Formula, Symmetry, Case, Theory, Remark, Result
B2 AlIr, "Pm-3m, cubic", "point defect Pb_Ir, 1-in-16 replacement", MS0, -, mean density of states in a window of roughly ±0.4 eV centred on EF 0.342 states/eV per atom
V8Rh, I4/mmm, "neutral V vacancy (next to 8 V), 27-atom cell", r²SCAN+rVV10+SOC, -, mean density of states in a window of roughly ±0.4 eV centred on EF 1.111 states/eV per atom
HfCoAl, P31m, "Ga substituting for Co (9-fold site), 1 in 9", PBEsol, -, mean density of states in a window of roughly ±0.4 eV centred on EF 0.628 states/eV per atom
Hf4InN3, P63/mmc, "C substituting for N (site 2 of 2), 1 in 18", SCAN+rVV10, -, mean density of states in a window of roughly ±0.4 eV centred on EF 0.223 states/eV per atom
hexagonal Ru2ZrBa3O9, "P6_3/mmc, hexagonal", "neutral point defect V_Ba (site 2 of 2), supercell size: 30 atoms", r2SCAN, -, mean density of states in a window of roughly ±0.4 eV centred on EF 0.489 states/eV per atom
Nb4GaC3, P63/mmc, "Hf substituting for Nb (3-fold site), 4.17% Hf", HSE06, -, mean density of states in a window of roughly ±0.4 eV centred on EF 0.224 states/eV per atom
Sr3ZrFe2O9, P-3m1, "neutral O vacancy (next to 1 Fe and 1 Zr), 45-atom cell", r2SCAN, -, mean density of states in a window of roughly ±0.4 eV centred on EF 0.112 states/eV per atom; spin polarisation in the vicinity of the Fermi level 4.05 %; net μ_spin per cell 26 μB; highest spin magnetic moment among all atomic sites 3.777 μB
trigonal Al3CuY3Ge2, "P31m, trigonal", "neutral point defect V_Y, supercell size: 27 atoms", vdW-DF3-opt2, -, mean density of states in a window of roughly ±0.4 eV centred on EF 0.424 states/eV per atom
Ti2VAu, P42/mmc, "Mn substituting for Ti, 1 in 16", PBEsol, -, mean density of states in a window of roughly ±0.4 eV centred on EF 1.068 states/eV per atom; spin polarisation in the vicinity of the Fermi level -0.50 %; net μ_spin per cell 0.944 μB; highest spin magnetic moment among all atomic sites 1.626 μB
monoclinic TiSiGe, "Pm, monoclinic", -, WC, "doubtful: the average over energy may be far from the value at the Fermi level itself, and can even change the other way", mean density of states in a window of roughly ±0.4 eV centred on EF 0.337 states/eV per atom
hexagonal ordered ScSe0.25S0.75, "P6_3/mmc, hexagonal", -, r²SCAN-L, -, mean density of states in a window of roughly ±0.4 eV centred on EF 0.491 states/eV per atom
monoclinic Sn4Pd, "C2/m, monoclinic", "point defect Pt_Pd, 1-in-6 replacement", BEEF-vdW, -, mean density of states in a window of roughly ±0.4 eV centred on EF 0.448 states/eV per atom
In8Si3GeO4, C2, -, OFR2, "doubtful: the average over energy may be far from the value at the Fermi level itself, and can even change the other way", mean density of states in a window of roughly ±0.4 eV centred on EF 0.141 states/eV per atom
Ba2Zn4AlSn3, P-4m2, "neutral Sn vacancy (4-fold site), 30-atom cell", PBEsol, -, mean density of states in a window of roughly ±0.4 eV centred on EF 0.334 states/eV per atom
tetragonal Nb4TaSe4, "I4/m, tetragonal", -, r2SCAN, -, "mean density of states in a window of roughly ±0.4 eV centred on EF 0.504 states/eV per atom; E_mix (ref. Nb5Se4 and Ta5Se4, both I4/m) -21.36 meV/atom"
tetragonal In3MoZr4, "P4/mmm, tetragonal", "neutral point defect V_In (13-fold site), supercell size: 32 atoms", OFR2, -, mean density of states in a window of roughly ±0.4 eV centred on EF 0.660 states/eV per atom
hexagonal Sn3CuAu4, "P-6m2, hexagonal", -, optB86b-vdW, -, mean density of states in a window of roughly ±0.4 eV centred on EF 0.392 states/eV per atom
hexagonal Zn9Cu2Ca, "P6/mmm, hexagonal", "neutral point defect V_Cu, supercell size: 36 atoms", r2SCAN, -, mean density of states in a window of roughly ±0.4 eV centred on EF 0.259 states/eV per atom
LaYPS, R3m, "neutral Y interstitial, 52-atom cell", HSEsol, -, mean density of states in a window of roughly ±0.4 eV centred on EF 0.321 states/eV per atom
hexagonal GaMnMg14, "P-6m2, hexagonal", "neutral point defect Ga_Mg (next to 1 Ga, 10 Mg and 1 Mn), supercell size: 48 atoms", LDA, -, mean density of states in a window of roughly ±0.4 eV centred on EF 0.480 states/eV per atom; spin polarisation in the vicinity of the Fermi level -24.34 %; highest spin magnetic moment among all atomic sites 3.499 μB
Ca5Cu2Cd, I4/mcm, "neutral Cd vacancy, 32-atom cell", LDA, -, mean density of states in a window of roughly ±0.4 eV centred on EF 0.754 states/eV per atom
rhombohedral ordered Sn0.5Ge0.5, "R3m, rhombohedral", "neutral point defect Ge_i, supercell size: 32 atoms", vdW-DF2, -, mean density of states in a window of roughly ±0.4 eV centred on EF 0.170 states/eV per atom
monoclinic Y4C2Te, "P2_1/m, monoclinic", "neutral point defect V_C, supercell size: 28 atoms", PBEsol, -, mean density of states in a window of roughly ±0.4 eV centred on EF 0.612 states/eV per atom
La4Te7, Cmm2, "neutral La vacancy, 33-atom cell", r²SCAN+D3(BJ)-ATM, -, mean density of states in a window of roughly ±0.4 eV centred on EF 0.286 states/eV per atom
Ti2Ni, Fd-3m, -, r2SCAN, -, mean density of states in a window of roughly ±0.4 eV centred on EF 1.218 states/eV per atom
hexagonal Ir3Y5, "P6_3/mcm, hexagonal", "point defect Hf_Y (14-fold site), 1-in-20 replacement", r²SCAN+rVV10, -, mean density of states in a window of roughly ±0.4 eV centred on EF 0.694 states/eV per atom
U4Re7Si6, Im-3m, "Ga substituting for Si, 1 in 12", HSE06, -, mean density of states in a window of roughly ±0.4 eV centred on EF 0.482 states/eV per atom
orthorhombic ordered Si0.5Sn0.5, "Fmmm, orthorhombic", -, r2SCAN, -, mean density of states in a window of roughly ±0.4 eV centred on EF 0.101 states/eV per atom
ZrMoSeTe3, P3m1, "neutral Mo vacancy, 24-atom cell", optB86b-vdW, -, mean density of states in a window of roughly ±0.4 eV centred on EF 0.666 states/eV per atom
tetragonal Rh2CaP2, "I4/mmm, tetragonal", "point defect Au_Rh, 1-in-10 replacement", r2SCAN, -, mean density of states in a window of roughly ±0.4 eV centred on EF 0.470 states/eV per atom
monoclinic Sn2CdPb3Te6, "Pm, monoclinic", -, v2-sregTM, -, mean density of states in a window of roughly ±0.4 eV centred on EF 0.092 states/eV per atom
La2PdCu3Zn4, P-4m2, "Co substituting for Cu (5-fold site), 1 in 12", PBEsol, -, mean density of states in a window of roughly ±0.4 eV centred on EF 0.653 states/eV per atom